β-Ga₂O₃ (space group C2/m) by HSE06, of the electrons alone, at long wavelengths → birefringence δ 0.037, refractive index 1.893 [observed: refractive index 1.88 (single crystal, at 980 nm, higher of two values)]
DyMn2O5 (space group Pbam) by r²SCAN+U → G 92 GPa, elastic modulus (E) 235 GPa
Hf2TiN (space group Immm) by PBEsol → E_form -1.01 eV atom⁻¹
TlLaTiO₄ (space group P4/nmm) by G₀W₀@r²SCAN → quasi-particle gap from single-shot GW 3.99 eV